Calculated properties

BaYZn2Ge2, slab model of the (11-20) surface, slab thickness of about 8 Å, indexed in the ordered cell, Zn atoms nearest the surface replaced with Hg by BEEF-vdW => workfunction 3.97 eV
V5Ir(100) [Cmmm], d_slab = 8.5 Å by HSEsol => workfunction 5.01 eV